DFT results

| compound | space group | system | theory | remark | workfunction [eV] |
|---|---|---|---|---|---|
| orthorhombic scandium tantalum germanide ScTaGe$_{4}$ (1 1 0) surface | F222 | 8.8 Å thick film | WC | - | 4.05 |
| iron(II) iodide | - | $\mathrm{Ga_{Fe}}$ in a sheet, +0.5% in-plane biaxial strain, 25% Ga doping | DFT (PBEsol) | not the ground state | 4.78 |
| tetragonal Al-Cu compound AlCu (1 1 0) surface | P4/mmm | 14.0 Å thick film | DFT (PBEsol) | - | 4.52 |
| tantalum nitride | - | (10$\bar{1}$0)-oriented slab, roughly 8 angstroms thick | revPBE | - | 3.87 |